Simulation summary

Formula  Symmetry  System  Functional  Remark  Result
La₄HfAs₅ (lanthanum hafnium arsenide)  I4  (100) surface plane, film 9.4 angstroms in thickness  r²SCAN+SOC  -  electronic density of states near the Fermi level (within about 0.2 eV) 0.376 states/eV per atom
Sr₂Ga₃ intermetallic  Cmcm  (001) surface plane, film 10.8 angstroms in thickness  DFT-r2SCAN  -  electronic density of states near the Fermi level (within about 0.2 eV) 0.558 states/eV per atom
Hf₄AlC₂Te  P6̄m2  (112̄0) surface plane, film 5.0 angstroms in thickness  optB88-vdW  -  electronic density of states near the Fermi level (within about 0.2 eV) 0.694 states/eV per atom
Y₃Ag₂Al intermetallic  P3̄m1  (101̄0) surface plane, film 13.1 angstroms in thickness  rev-vdW-DF2  -  electronic density of states near the Fermi level (within about 0.2 eV) 0.933 states/eV per atom
Mg₃TiRh₄ intermetallic  R3̄m  (112̄0) surface plane, film 4.3 angstroms in thickness  DFT-PBEsol  -  electronic density of states near the Fermi level (within about 0.2 eV) 0.757 states/eV per atom
RhCo₃ intermetallic  Pm3̄m  -  BLYP  -  electronic density of states near the Fermi level (within about 0.2 eV) 1.417 states/eV per atom; ⟨vF⟩ 3.043 10⁵ m/s; spin polarisation near the Fermi level -39.29 %; largest local magnetic moment (spin contribution) 1.593 μB
CoAg2Al2  R3m  (11-20) surface, 7.0 Å film  DFT-HSE06  -  electronic density of states near the Fermi level (within about 0.2 eV) 0.258 states/eV per atom; spin polarisation near the Fermi level -0.55 %; largest local magnetic moment (spin contribution) 1.994 μB
ordered Ta₀.₈₇₅Nb₀.₁₂₅  I4/mmm  -  DFT (LDA)  -  electronic density of states near the Fermi level (within about 0.2 eV) 1.380 states/eV per atom
YCoAl₂ intermetallic  -  thin film exposing the (001) face, roughly 14 angstroms thick  BEEF-vdW  -  electronic density of states near the Fermi level (within about 0.2 eV) 0.649 states/eV per atom
WC-type ruthenium monoboride  -  (112̄0) surface plane, film 5.7 angstroms in thickness  DFT-HSE06  -  electronic density of states near the Fermi level (within about 0.2 eV) 0.298 states/eV per atom
C49-titanium disilicide  -  (110) surface plane, film 6.8 angstroms in thickness  DFT-r2SCAN  doubtful  electronic density of states near the Fermi level (within about 0.2 eV) 0.520 states/eV per atom
Ag₄Al intermetallic  I4/m  -  WC  -  electronic density of states near the Fermi level (within about 0.2 eV) 0.285 states/eV per atom